Simulation summary

We ran PET-OMat-S (machine-learned potential) on Ge substituting for As (next to 1 As and 3 Re) in Re3As7 (Im-3m) (1 in 28) and found that its substitution energy is 0.0 eV.
When the Ge$_{\mathrm{In}}$ defect in InMg$_{3}$ (P6$_{3}$/mmc) (1-in-12 replacement) is calculated with MACE-MPA-0 (machine-learned potential), the substitution energy is 0.1 eV.
When Ag substituting for Ni in TaNi (P63/mmc) (1 in 18) is calculated with r²SCAN, the substitution energy is 1.9 eV.
When the Hf$_{\mathrm{Ni}}$ defect in dinickel orthosilicate spinel (1-in-8 replacement) is calculated with r²SCAN (remark: doubtful), the substitution energy is -2.7 eV.
When the Ga$_{\mathrm{B}}$ defect in B$_{2}$Nb$_{3}$ (P4/mbm) (1-in-12 replacement) is calculated with r2SCAN+SOC, the substitution energy is 1.7 eV.
When the Pb$_{\mathrm{Na}}$ defect in sodium hexafluorostannate(IV) (Na$_{2}$SnF$_{6}$) (P-31m) (1-in-6 replacement) is calculated with MS-B86bl (remark: doubtful: it includes the strain energy of another functional's geometry), the substitution energy is 4.1 eV.
When the Ti$_{\mathrm{Al}}$ defect in Cr3Si-type AlMo$_{3}$ (1-in-8 replacement) is calculated with HSE (remark: doubtful: it includes the strain energy of another functional's geometry), the substitution energy is 0.9 eV.
We ran r²SCAN on the Cs$_{\mathrm{Ba}}$ defect (next to 12 Ag and 6 Au) in Ag$_{5}$Au$_{5}$Ba$_{2}$ (Pmmm) (1-in-4 replacement) and found that its substitution energy is 1.8 eV.
When the N$_{\mathrm{O}}$ defect in cupric sulfate (CuSO$_{4}$) (P-42c) (1-in-16 replacement) is calculated with GGA-PBEsol (remark: doubtful: the cells may differ in a second way, such as a distortion that only some of them made, so their differences needn't come from the stated change), the substitution energy is 2.9 eV.
We ran r2SCAN+rVV10 on the Ti$_{\mathrm{Lu}}$ defect (site 3 of 4) in Lu$_{4}$O$_{9}$Sr$_{3}$ (R3) (1-in-8 replacement) and found that its substitution energy is 2.2 eV.
We ran MACE-MPA-0 (machine-learned potential) on the Sb$_{\mathrm{Sn}}$ defect (next to 4 Si) in ordered Si$_{0.5}$Ge$_{0.25}$Sn$_{0.25}$ (P1) (1-in-8 replacement) and found that its substitution energy is 0.0 eV.
When K substituting for Ba in Ba2NdCu2NbO8 (P4/mmm) (1 in 4) is calculated with SevenNet-0 (machine-learned potential), the substitution energy is 3.3 eV.